We ran DFT (PBE) on tetragonal In3GaTe4 (I422, #97) and found that its lattice parameter a is 8.452 angstrom, its c is 7.172 angstrom, its calculated density is 5.994 g/cm³, its mean distance to the closest neighbouring atom is 3.031 angstrom, its shortest In–neighbor distance in the first coordination shell is 2.851 angstrom and its maximum distance from In to its first-shell neighbors is 3.586 angstrom.